{"compound": "(101)-oriented alpha-cristobalite SiO2 with 4.9 Q3 Si-OH surface sites per nm²", "system": "band of the O-H stretch of weakly hydrogen-bonded OH bonded to Si (one mode per cell) at the reacting site before the step La-O-H* + Hf(NMe2)4 → La-O-Hf(NMe2)3* + HNMe2 (earlier: LaCp3 binds at O-H and loses Cp as CpH, then H2O replaces the grafted group's Cp with OH, releasing CpH (twice)), lateral cell size 1.6 nm²", "method": "r2SCAN+rVV10", "remark": "such values missed their lab check in r2SCAN+rVV10; other bonds also changed, which the equation doesn't show", "harm. freq. [cm-1]": 3771, "harmonic frequency with H replaced by D [cm-1]": 2747}